{"formula": "In2PdSr", "sg": "Cmcm", "case": "(1 7 0) face", "xc": "r²SCAN+rVV10", "surface energy per unit area [J/m2]": 0.9}
{"formula": "B2 OsSi", "case": "(1 0 0) face", "xc": "r²SCAN", "surface energy per unit area [J/m2]": 2.0}
{"formula": "Cd3Zr5", "sg": "P4/mmm", "case": "(1 0 4) face", "xc": "r²SCAN", "surface energy per unit area [J/m2]": 1.5}
{"formula": "N4ZnZr8", "sg": "I4/m", "case": "(2 1 0) face", "xc": "r²SCAN", "surface energy per unit area [J/m2]": 1.9}
{"formula": "Al5CoFe4", "sg": "P4/mmm", "case": "(0 0 1) face", "xc": "r²SCAN", "surface energy per unit area [J/m2]": 2.5}
{"formula": "MgN2Zr", "sg": "P3m1", "case": "(10-11) face", "xc": "r²SCAN", "remark": "may be polar", "surface energy per unit area [J/m2]": 1.6}
{"formula": "As3NSn2Zn2", "sg": "C2", "case": "(2 0 1) face", "xc": "r²SCAN", "surface energy per unit area [J/m2]": 0.7}
{"formula": "S2TeY4", "sg": "R-3m", "case": "(10-17) face", "xc": "r²SCAN+rVV10", "surface energy per unit area [J/m2]": 0.8}
{"formula": "B3MoY", "sg": "P21/m", "case": "(0 0 1) face", "xc": "r²SCAN", "surface energy per unit area [J/m2]": 2.5}
{"formula": "TlI-type SSn", "case": "(1 1 1) face", "xc": "r²SCAN+rVV10", "surface energy per unit area [J/m2]": 0.3}
{"formula": "L21 AlCo2Zr", "case": "(1 1 1) face", "xc": "r²SCAN", "surface energy per unit area [J/m2]": 2.5}
{"formula": "gamma-Ge3N4", "case": "(3 1 1) face", "xc": "r²SCAN", "remark": "may be polar", "surface energy per unit area [J/m2]": 2.2}
{"formula": "BeSb2Si", "sg": "I-42d", "case": "(1 1 2) face", "xc": "r²SCAN", "remark": "may be polar", "surface energy per unit area [J/m2]": 0.9}
{"formula": "AlCo6Mn5", "sg": "Cmmm", "case": "(0 0 1) face", "xc": "r²SCAN", "surface energy per unit area [J/m2]": 2.3}
{"formula": "TmMn6Al6", "sg": "Imm2", "case": "(011) surface", "xc": "r²SCAN", "surface energy per unit area [J/m2]": 1.6}
{"formula": "Fe4Ge4Ho3", "sg": "Immm", "case": "(0 0 1) face", "xc": "r²SCAN", "surface energy per unit area [J/m2]": 1.6}